1. Cl-Si(111) surface, reaction SiH3(g) + Cl* → SiH3Cl(g) (abstraction by a radical) at a surface Si atom, computational cell spanning 1.15 nm^2: HSE06-D3(BJ)//r²SCAN+rVV10 with a CCSD(T) cluster correction (remark: not checked against measurements) ΔE_ads of the pre-reaction complex (negative when bound) -0.16 eV, overall reaction energy ΔE (isolated reactants → isolated products) -0.56 eV, reaction energy from isolated reactants to adsorbed products (before desorption) -0.89 eV, desorption energy E_des of the gaseous product 0.32 eV
2. low-cristobalite SiO2(101) carrying 4.9 single silanol (≡Si–OH) sites per nm², etch step (*O)3Si(CF3) + H2O(g) → (*O)2Si(CF3)(OH) + *OH (H2O breaking the Si-O back bond), lateral cell size: 1.63 nm²: HSE06-D3(BJ)//r²SCAN+rVV10 (remark: not checked against measurements) ΔE_ads prior to reaction (< 0 when bound) -0.53 eV, product energy minus the sum of the isolated reactant energies 0.04 eV, energy change on forming the product from the separated reactants at the most favourable site identified -0.08 eV